{"formula": "a-InGaZnO4 at a low density of 5.24 g/cm³", "case": "O atom (bonded to 1 In, 1 Ga and 1 Zn at 1.96 to 2.03 Å), no defects, quench #2", "xc": "r2SCAN meta-GGA", "remark": "such values missed their lab check; a learned potential made the glass", "¹⁷O C_Q [MHz]": -3.78, "quadrupole asymmetry parameter η": 0.47}